Calculated properties

Compound	Space group	Case	Theory	Mean atomic volume [Å³/atom]
monoclinic RbSbO$_{2}$	C2/c, no. 15	-	AM05	21.4
monoclinic ordered Hf$_{0.75}$Zr$_{0.25}$S$_{0.5}$SeTe$_{0.5}$	Cm, no. 8	-	r²SCAN+D3(BJ)	26.5
SrCaAuSb	F-43m	-	LDA	26.1
IrCoAl2	Fm-3m	-	r²SCAN+rVV10	12.4
tetragonal Sr-Ti-Pt-Ga compound SrTiPt$_{2}$Ga	I$\bar{4}$m2, no. 119	biaxially strained by -1% in the (001) plane	PET-OMAD-S (machine-learned potential)	19.6
Mg7ZnSi4	P-43m	-	SevenNet-0 (machine-learned potential)	20.9
monoclinic ordered TiW$_{0.5}$Mo$_{0.5}$C$_{2}$	P2/m, no. 10	-	PET-MAD-S 1.6 (machine-learned potential)	10.2
hexagonal Ba-Cu-Zn-Sn compound Ba$_{2}$CuZnSn$_{2}$	P$\bar{6}$m2, no. 187	-	PET-OMAD-S (machine-learned potential)	29.9